DFT results

According to HSE06, BaLaAu2Zn2 in P-3m1 has a V/N of 26.3 Å^3/atom. According to MACE-MPA-0 (machine-learned potential), Hf4SnC2Se in P-6m2 has a lowest zone-centre optic mode frequency (negative when imaginary) of 58.67 cm^-1. At the mBEEF level, Nb4TaC2N3 in P-6m2, No. 187 shows a V/N of 10.9 Å^3/atom. At the r2SCAN level, Cd2Ni3Si in R-3m (remark: without LO-TO splitting) shows a highest optical phonon frequency at Γ of 389 cm^-1. According to PBEsol, SrLa in P-6m2 has a bulk modulus B0 of 21 GPa. According to PBEsol, Pb5S2Se3 in I4/mmm, No. 139 has a calculated band gap of 0.15 eV. According to BEEF-vdW, SbRh3 in Pm-3m, No. 221 has a V/N of 15.7 Å^3/atom. At the HSE06 level, RuRh4Ti5 in P4/mmm, No. 123 shows a calculated band gap of 0.00 eV. At the PET-OMAD-S (machine-learned potential) level, AuGa4AlSb6 in P3m1, No. 156 shows a V/N of 28.6 Å^3/atom. According to HISS, Ga4SiO8 in C2/m, No. 12 (+4.5% biaxial strain in the (001) plane, other dimensions held) has a calculated Eg (direct) of 4.886 eV. At the HSE06 level, HfZr3Pd2 in P4mm, No. 99 shows a N(E) within ~0.2 eV of EF of 0.531 states/eV per atom, a G_Hill of 50.20 GPa, an E_Hill of 133.6 GPa, a second-order elastic constant C11 of 214.8 GPa, a second-order elastic constant C12 of 87.23 GPa and a second-order elastic constant C13 of 111.7 GPa. At the r2SCAN level, Mo2NbIr in P4_2/mmc, No. 131 shows a mass per unit volume of 12.48 g/cm^3, an average nearest-neighbor distance of 2.582 Å, an a of 5.020 Å, a c lattice constant of 5.036 Å and an average Mo-site bond length (14 nearest neighbors) of 2.920 Å.